| compound | system | method | remark | initial-state oxygen 1s core-electron binding energy minus its mean value in the film without defects [eV] | initial-state ΔBE(O 1s) vs. the same atom without the defect [eV] |
|---|---|---|---|---|---|
| a-InGaO (In:Ga = 1:5) | O atom (bonded to 3 Ga; 2.65 Å from the defect) at an O vacancy (charge 0; the missing O was bonded to 3 Ga; nearest metals Ga at 1.5 Å, Ga at 1.6 Å, Ga at 2.3 Å, In at 3.5 Å and Ga at 3.7 Å) | r²SCAN | not checked against measurements; a learned potential made the glass; with the core hole its sign may differ | 0.03 | 0.21 |
| amorphous-phase InGaZnO$_{4}$ | O atom (bonded to 2 In and 1 Zn; 3.73 Å from the defect) at an O vacancy holding one H (charge -1; as H on metal; the missing O was bonded to 3 In and 1 Zn; nearest metals In at 2.1 Å, In at 2.1 Å, In at 2.4 Å, Zn at 2.4 Å and Zn at 3.0 Å) | r²SCAN | not checked against measurements; a learned potential made the glass; it may ionize in a larger cell; metals trap two of the electrons, and in HSE06 such forms are almost never as stable as charge +1; without the cell's charged background, about 0.2 eV higher per unit of positive charge; with the core hole its sign may differ | -0.86 | -0.25 |
| a-InGaZnO (In:Ga:Zn = 3:2:1) | O atom (bonded to 3 In and 1 Zn; 3.64 Å from the defect) at an O vacancy (charge +2; the missing O was bonded to 1 In, 1 Ga and 1 Zn; nearest metals Ga at 2.1 Å, Zn at 2.1 Å, In at 2.2 Å, Ga at 3.1 Å and Ga at 3.3 Å) | r²SCAN | not checked against measurements; a learned potential made the glass; without the cell's charged background, about 0.2 eV higher per unit of positive charge; with the core hole its sign may differ | 0.48 | 0.09 |
| a-GaZnO (Ga:Zn = 2:1) | O atom (bonded to 3 Ga; 2.64 Å from the defect) (the higher in shift of 2 such) at an O vacancy holding one H (charge +1; as H on metal; the missing O was bonded to 2 Ga and 1 Zn; nearest metals Zn at 1.7 Å, Ga at 1.8 Å, Ga at 3.1 Å, Ga at 3.3 Å and Ga at 3.3 Å) | r²SCAN | not checked against measurements; a learned potential made the glass; without the cell's charged background, about 0.2 eV higher per unit of positive charge; with the core hole its sign may differ | 0.39 | 0.04 |
| a-InGaZnO (In:Ga:Zn = 1:4:1) | O atom (bonded to 4 Ga; 3.94 Å from the defect) at an O vacancy holding one H (charge +1; as H on metal; the missing O was bonded to 2 Ga and 1 Zn; nearest metals Ga at 1.7 Å, Ga at 2.2 Å, Zn at 2.7 Å, Ga at 2.9 Å and Ga at 3.5 Å) | r²SCAN | not checked against measurements; a learned potential made the glass; without the cell's charged background, about 0.2 eV higher per unit of positive charge; with the core hole its sign may differ | 0.93 | 0.16 |
| amorphous In-Ga-Zn oxide (In:Ga:Zn = 2:3:1) | O atom (bonded to 2 In and 2 Ga; 2.60 Å from the defect) at an O vacancy with one H 5.5 Å away (charge +1; as H on metal; the missing O was bonded to 1 In and 2 Ga; the metals nearest to the vacant site are Ga at 1.8 Å, Ga at 2.1 Å, In at 2.3 Å, Ga at 2.8 Å and Ga at 3.3 Å) | r²SCAN | not checked against measurements; a learned potential made the glass; without the cell's charged background, about 0.2 eV higher per unit of positive charge; with the core hole its sign may differ | 0.74 | -0.02 |
| a-GaZnO (Ga:Zn = 1:1) | O atom (bonded to 1 Ga and 2 Zn; 2.72 Å from the defect) at interstitial H (charge +1; as a hydroxyl; nearest metals Zn at 2.5 Å, Ga at 2.5 Å, Zn at 2.5 Å, Zn at 2.6 Å and Ga at 2.8 Å) | r²SCAN | not checked against measurements; a learned potential made the glass; includes a lasting rearrangement of the glass; without the cell's charged background, about 0.2 eV higher per unit of positive charge; with the core hole its sign may differ | -0.55 | -0.07 |
| a-InGaO (In:Ga = 1:2) | O atom (bonded to 2 In and 2 Ga; 2.91 Å from the defect) at an O vacancy (charge 0; the missing O was bonded to 3 Ga; nearest metals Ga at 1.5 Å, Ga at 1.5 Å, Ga at 2.4 Å, Ga at 3.0 Å and Ga at 3.0 Å) | r²SCAN | not checked against measurements; a learned potential made the glass; with the core hole its sign may differ | 0.39 | -0.06 |